First-principles data

1. the gas-phase reaction Sr(Me-amd)2 + H2O → Sr(OH)(Me-amd) + HMe-amd, Me-amd: N,N'-dimethylacetamidinato: transition-state theory on r²SCAN-D4//PBE0-D3(BJ) (remark: not checked against measurements; the saddle lies below the separated products; the reactants first form a complex; the barrier from the reactants' complex may be much higher; at the collision or kT/h limit) log10 of the rate per molecule in s⁻¹ under 100 Pa of the co-reactant (400 °C) 6.9